DFT-PBEsol gives a neutral Ti vacancy in Ti2NbZn (I4/mmm) (36-atom cell) an electronic density of states near the Fermi level (within about 0.4 eV) of 1.009 states/eV per atom.
DFT-PBEsol gives tetragonal ZnCaBa (I4mm) a θD^el of 188.0 K.
DFT-PBEsol predicts that Ba substituting for K in K3Ir2O6 (R-3) (1 in 12) has a total spin magnetic moment of the cell of 1 μ_B and a highest spin moment of any atom of 0.259 μ_B.
Experiment gives undoped CaTiO3 (Pnma) a band gap of 3.5 eV (powder). rev-vdW-DF2 gives the S_O defect in rhombohedral calcium titanate (R-3) (1 out of 24) a calculated largest eigenvalue gap in the neighborhood of the Fermi level of 2.911 eV and a calculated HOMO-LUMO gap of 2.911 eV.